First-principles data

r2SCAN+rVV10 gives SiF4 adsorbed on Ir(111), with a quarter layer of O in fcc hollows (2×2) (coverage 0.98 per nm², intact) a Bader charge on the adsorbate (net, positive for electron loss) of -0.02 e and an adsorbate-induced work function change of -0.07 eV.
rev-vdW-DF2 gives SiH2SiH2 on the silicon-terminated IrSi(011) surface, Miller index referred to axes b < a < c (remark: an adsorbate has partly split; a pose with a barely broken bond is lower; some starts fell apart, so it may be short-lived) a Bader charge on the adsorbate (net) of 0.75 e, a work-function difference between the surface with and without the adsorbate, one adsorbate per 1.57 nm² of -0.05 eV and an upper end of the adsorbate's harmonic vibrational spectrum of 2148 cm^-1.
rev-vdW-DF2 gives Co(CO)2 adsorbed on (100)-oriented, Co/Si-terminated CoSi after prior adsorption of 8.5 SiCl per nm² (lateral cell area: 1.17 nm²) (remark: the layer rearranges into a higher form than its reference, and a lower one may exist; the search may have missed a lower arrangement of the layer) a Bader charge on the adsorbate (net) of -0.73 e, a change in work function due to adsorption of 0.06 eV and an upper end of the adsorbate's harmonic vibrational spectrum of 1997 cm^-1.
rev-vdW-DF2 gives C2 adsorbed on Mo(321) a Bader charge on the adsorbate (net) of -1.53 e, a work-function difference between the surface with and without the adsorbate, one adsorbate per 1.11 nm² of 0.14 eV and an upper end of the adsorbate's harmonic vibrational spectrum of 1252 cm^-1.
r2SCAN+rVV10 predicts that 3-hexyne adsorbed on α-cristobalite SiO2(101) with 4.9 single silanols per nm² (associative (non-dissociative) adsorption at 0.61 nm⁻²) has a Bader charge on the adsorbate (net, positive for electron loss) of 0.05 e and a ΔE_vac on adsorption of -0.19 eV.
rev-vdW-DF2 gives CH2C(O)CHC(CH2)O on the (111) surface of rhodium precovered with 3.0 iodine atoms per nm² (lateral cell area: 1.01 nm²) a Bader charge on the adsorbate (net) of -0.88 e, a change in work function due to adsorption of -0.03 eV and an upper end of the adsorbate's harmonic vibrational spectrum of 3113 cm^-1.
rev-vdW-DF2 predicts that OSiO adsorbed on the (10-12) facet of NbSi2 with Si as the terminating layer has a Bader charge on the adsorbate (net) of -1.81 e, a work-function difference between the surface with and without the adsorbate, one adsorbate per 1.53 nm² of -0.14 eV and an upper end of the adsorbate's harmonic vibrational spectrum of 653 cm^-1.
rev-vdW-DF2 gives Zn(hfac) adsorbed on Ru(0001) (hfac: hexafluoroacetylacetonate) (remark: some starts fell apart, so it may be short-lived) a Bader charge on the adsorbate (net) of -0.95 e, a work-function difference between the surface with and without the adsorbate, one adsorbate per 1.59 nm² of 0.03 eV and an upper end of the adsorbate's harmonic vibrational spectrum of 3050 cm^-1.
rev-vdW-DF2 predicts that CH3CHCHC adsorbed on the (111) facet of CoSi2 with Si as the terminating layer has a Bader charge on the adsorbate (net) of -1.42 e, a work-function difference between the surface with and without the adsorbate, one adsorbate per 1.12 nm² of -0.40 eV and an upper end of the adsorbate's harmonic vibrational spectrum of 3003 cm^-1.
rev-vdW-DF2 gives Mo(PF3) adsorbed on Si-terminated t-MoSi2(112) a Bader charge on the adsorbate (net) of -0.03 e, a work-function difference between the surface with and without the adsorbate, one adsorbate per 1.24 nm² of 0.25 eV and an upper end of the adsorbate's harmonic vibrational spectrum of 806 cm^-1.
rev-vdW-DF2 predicts that SiH3SiHSiH3(ads) on C54-TiSi2(111) (Si-term., 17.6 Ti/nm² preadsorbed) (lateral cell area: 1.36 nm²) (remark: an adsorbed state may be short-lived) has a Bader charge on the adsorbate (net) of -1.35 e, a change in work function due to adsorption of 0.10 eV and an upper end of the adsorbate's harmonic vibrational spectrum of 2145 cm^-1.
r2SCAN+rVV10 predicts that the Cl atom adsorbed on H-terminated Co(0001) (one H per fcc hollow) (adsorbate density 1.19 nm^-2) has a Bader charge on the adsorbate (net, positive for electron loss) of -0.54 e, an adsorbate-induced work function change of 0.22 eV and an absolute value of the Hirshfeld magnetic moment on the adsorbate of 0.14 μ_B.
r2SCAN+rVV10 predicts that AlMe3 adsorbed on hydroxylated monoclinic HfO2(-111), with 2.3 terminal OH, 2.3 bridging OH and 2.3 H2O per nm² (coverage 0.76 per nm², intact) (remark: a bond of the surface opens) has a Bader charge on the adsorbate (net, positive for electron loss) of 0.04 e and a ΔE_vac on adsorption of 0.39 eV.
rev-vdW-DF2 gives Sc(C2H4)I2 adsorbed on Al/Sc-terminated Al3Sc(111) a Bader charge on the adsorbate (net) of -1.08 e, a work-function difference between the surface with and without the adsorbate, one adsorbate per 1.16 nm² of -0.06 eV and an upper end of the adsorbate's harmonic vibrational spectrum of 2931 cm^-1.
r2SCAN+rVV10 gives atomic Cl adsorbed on a free sheet of graphene (adsorbate density 0.77 nm^-2) a Bader charge on the adsorbate (net, positive for electron loss) of -0.49 e, an adsorbate-induced work function change of 1.80 eV and an absolute value of the Hirshfeld magnetic moment on the adsorbate of 0.43 μ_B.
r2SCAN+rVV10 predicts that EtOH adsorbed on fluorinated monoclinic ZrO2(-111), with 18.0 F per nm² (associative (non-dissociative) adsorption at 0.75 nm⁻²) (remark: the surface is metastable, as it has a lower form; a bond of the surface opens) has a Bader charge on the adsorbate (net, positive for electron loss) of 0.10 e and a ΔE_vac on adsorption of -0.59 eV.